{"compound": "ordered TiGe0.5Si1.5", "space_group": "C2, #5", "method": "GGA-PBEsol", "electronic density of states near the Fermi level (within about 0.2 eV) [states/eV per atom]": 0.367}
{"compound": "B2 nickel monoaluminide", "system": "(110) slab, 4.0 Å thick film", "method": "DFT-LDA", "calculated band-gap energy [eV]": 0.00, "observed": "bulk NiAl (CsCl structure, Pm-3m): band gap = 0 eV (metallic, no gap)"}
{"compound": "Zn3STe2", "space_group": "I-4m2", "method": "Stillinger-Weber (force field)", "remark": "without LO-TO splitting", "highest optical phonon frequency at Γ [1/cm]": 414}
{"compound": "CrFeN2", "space_group": "P3m1, #156", "system": "nitrogen-site sulfur (next to 1 Cr and 3 Fe), x_S = 25%", "method": "GGA-PBE", "cell length a [Å]": 3.211, "c [Å]": 4.930, "⟨d⟩ from the doped site to its 4 NNs [Å]": 2.216, "lattice volume change on a per-atom basis [%]": 9.427}
{"compound": "CSi3", "space_group": "P3m1, #156", "method": "GGA-PBEsol", "electronic density of states near the Fermi level (within about 0.4 eV) [states/eV per atom]": 0.225}
{"compound": "Ba3HfTi2O9", "space_group": "Pmm2, #25", "system": "barium-site potassium (site 1 of 2), 1/6 substitution", "method": "RPBE", "remark": "doubtful: it includes the strain energy of another functional's geometry", "substitutional energy [eV]": 3.79}
{"compound": "titanium dioxide", "space_group": "P3121, #152", "method": "MACE-MPA-0 (machine-learned potential)", "E_form [eV/atom]": -3.18, "observed": "TiO2 (phase not stated): formation enthalpy = -944.7 kJ/mol, or -3.264 eV/atom (298 K)"}
{"compound": "tantalum pentoxide", "space_group": "C2/m, #12", "method": "GGA-PBEsol", "cell length a [Å]": 8.560, "b lattice parameter [Å]": 6.725, "c [Å]": 5.796}
{"compound": "HfTiS2Se2", "space_group": "P2/m, #10", "system": "isolated sheet, 2-layer slab", "method": "GGA-PBE", "calculated band-gap energy [eV]": 0.00}
{"compound": "CuAlSe2", "space_group": "Amm2", "method": "PBE+rVV10L", "electronic density of states near the Fermi level (within about 0.4 eV) [states/eV per atom]": 0.204}
{"compound": "orthorhombic platinum silicide", "space_group": "Pnma, #62", "system": "silicon-site indium, x_In = 25%", "method": "GGA-PBEsol", "cell length a [Å]": 5.758, "b lattice parameter [Å]": 3.609, "c [Å]": 6.133, "⟨d⟩ from the doped site to its 8 NNs [Å]": 2.761, "lattice volume change on a per-atom basis [%]": 6.965}
{"compound": "Mo2S3Se", "space_group": "P21/m", "system": "sheet, 2 layers", "method": "MACE-MPA-0+D3(BJ) (machine-learned potential)", "cleavage energy E_cl [J m-2]": 0.56}
{"compound": "SiSn", "space_group": "P63mc", "system": "(10-10) surface, 7.3 Å film, hydrogen-capped", "method": "HSE06@PBE", "calculated band-gap energy [eV]": 1.53}
{"compound": "zinc sulfide", "space_group": "P42/mnm, #136", "system": "(001) slab, 7.6 Å thick film", "method": "HSE06@PBE", "E_vac − E_VBM [eV]": 6.98, "observed": "ZnS (phase not stated): ionisation energy = 7.5 eV (photothreshold)"}
{"compound": "ordered In0.5Ga1.5O3", "space_group": "R3, #146", "system": "gallium-site silicon (site 2 of 3), 1/12 substitution", "method": "DFT-LDA", "substitutional energy [eV]": -0.44}
{"compound": "GeBi2S2Te2", "space_group": "R3m, #160", "method": "SevenNet-l3i5 (machine-learned potential)", "remark": "doubtful: it includes the strain energy of another functional's geometry", "E_form [eV/atom]": -0.22}